Formula & Symmetry & Functional & Lithium electric field gradient (V$_{zz}$) [×10²¹ V/m²] & Asymmetry parameter of the electric field gradient at Li & Absolute value of eQV_zz/h at the lithium nucleus [MHz] & Frequency of the uppermost Li NQR line [MHz] & Scandium electric field gradient (V$_{zz}$) [×10²¹ V/m²] & Asymmetry parameter of the electric field gradient at Sc \\
\hline
Li3Sc3GeS8 & R-3m & r2SCAN meta-GGA & 0.018 & 0.14 & 0.018 & 0.009 & 1.09 & 0.23 \\